Simulation summary

According to HSE, polar orthorhombic ZrO₂ (space group Pca2_1) with 3.12% of the cations replaced by V and 1.56% of the anions replaced by N (stress-free, one quasi-random Zr31VO63N cell, single domain, axis 1 the long one and 3 along the polarization as counted from fluorite) (remark: not checked against measurements) has a C44 of 86 GPa, a C55 of 73 GPa and a C66 of 114 GPa.

According to LAK on r²SCAN geometries, InGaZnO₄ (space group R3m) doped with 1.4×10²¹ cm⁻³ Y on 11.1% of the Zn sites (crystal with Ga and Zn in separate layers, periodic array of neutral dopants, at the undoped r2SCAN lattice, no spin-orbit coupling) (remark: the same calculation in HSE06 missed its lab check) has a calculated Δ(E_C − E_V) on doping for the host-like band edges of 0.202 eV.

According to r²SCAN+rVV10//rev-vdW-DF2, MoBr₄ on Si-terminated tetragonal MoSi₂(112) in the presence of preadsorbed molybdenum (19.4 × 10¹⁴ atoms/cm²) (1.24 nm² cell) (remark: the same calculation in rev-vdW-DF2 missed its lab check on clean surfaces; a bond is so stretched that an adsorbate may be little more than its pieces; an adsorbed state may be short-lived; it may split as it lands) has an adsorption energy, with more negative values meaning stronger binding of -8.42 eV.

According to r²SCAN ΔSCF, an In-for-Hf substitution next to a Cu interstitial in monoclinic HfO₂ (charge 0, atom: Cu with 5 O at 1.98 to 2.32 Å, 1 In at 2.46 Å and 2 Hf at 2.66 to 2.80 Å, part of the defect) (remark: such values missed their lab check, which had only other elements) has a Cu 2p binding energy minus that of copper substituting for hafnium in charge state -3 of 2.57 eV, an initial-state term of ΔE_B(Cu 2p) (reference: Cu on the Hf site, defect charge -3) of 2.71 eV and a Cu 2p XPS shift due to final-state effects (referenced to copper substituting for hafnium in the -3 charge state) of -0.14 eV.

According to ωB97M-V/C-PCM//B3LYP-D4, the aqueous reaction S(O)2(OH)(OOH) + H15FOSi10 (SMILES O[Si]1(F)[SiH]2[SiH2][SiH]3[SiH2][SiH]([SiH2]2)[SiH2][SiH]1[SiH2]3) → H2SO4 + H15FO2Si10 (SMILES O[Si]1(F)O[SiH]2[SiH2][SiH]3[SiH2][SiH]([SiH2]2)[SiH2][SiH]1[SiH2]3) (undissociated molecules at 1 mol/L in pure water, no explicit solvent) (remark: checked against only a few measurements) has a reaction free energy at 25 °C of -540.3 kJ mol⁻¹.

At the r²SCAN with HSE06 band edges level, substitutional I in diamond (C) (remark: an unsure finite-size correction; such peaks were too low in GaN) shows a vertical emission energy for radiative electron capture by the +2 state of 2.89 eV.

At the CCSD(T)//ωB97X-D3(BJ) level, the gas-phase ion-pair formation e⁻ + BCl2(OtBu) → BCl2⁻ + OtBu⁺ (rearranged) + e⁻ (remark: not checked against measurements) shows a thermochemical threshold at 0 K of 10.37 eV.

At the RPBE on rescaled PBEsol geometries level, a kink in the [11̄1]-directed step bounding the (110) terrace of Mo (Im3̄m) (unreconstructed, from the vicinal (17 14 -5) and (15 10 -3) surfaces with kinks 11.7 and 9.9 Å apart and terraces 9.1 and 8.7 Å wide, mean of its two sorts of kink) (remark: the same calculation in r2SCAN+rVV10 missed its lab check) shows an average distance between independent, thermally generated kinks as estimated at 25 °C of 6100 nm and an average distance between independent, thermally generated kinks as estimated at 200 °C of 120 nm.

At the HSE level, Cl on O's site in cubic Y2O3 (Ia-3) (net spin 0 μB at charge +1 and 1 μB at charge 0) (remark: such energies were too low in their lab check) shows a vertical photoionization energy for electron emission from charge state 0 of 2.08 eV.

According to DD-r²SCAN, a Mg-for-Si substitution next to a N-for-C substitution in 4H-SiC (P6₃mc) (in its lowest form at each charge) (remark: not checked against measurements) has a relaxation volume at charge -1, Fermi level at the top of the valence band of 4.4 Å³, a relaxation volume of the defect with charge -1, electron chemical potential at the CBM of 3.9 Å³, a linear strain dependence of the formation energy under in-plane biaxial tension on (001), defect charge -1, Fermi level pinned at the valence band edge of -109 meV/%, a rate of change of the formation energy with uniaxial-stress tensile strain along [100], q = -1, Fermi energy at the valence band edge, lowest value over orientations of -49 meV/% and a formation energy change per unit tensile strain under [100] uniaxial stress, highest value over orientations, q = -1, E_F at the valence band maximum of -33 meV/%.

According to DLPNO-CCSD(T)/CBS//B3LYP-D4 plus ωB97M-V/SMD solvation, Si(OH)(CH₃)(OSiH₃)₂ + NH₂OH → CH₄ + Si(OH)(ONH₂)(OSiH₃)₂ (in water) (undissociated molecules at 1 mol/L in pure water, no explicit solvent) (remark: checked against only a few measurements) has a reaction free energy at 25 °C of -86.4 kJ mol⁻¹.

At the harmonic transition-state theory on RPBE//rev-vdW-DF2 level, the reaction SiH3Cl* → SiH2Cl* + H* on Si-terminated NiSi2(111) precovered with 9.5 Cl per nm² (1.15 nm² cell) (remark: the surface itself rearranges; the layer rearranges into a higher form than its reference, and a lower one may exist) shows a log10 of the reverse rate constant in s⁻¹ at 300 °C, per site at unit coverages of 4.7 and a log10 of the probability of reaction per impinging gas molecule at 300 °C, provided the layer does not block it of -28.5.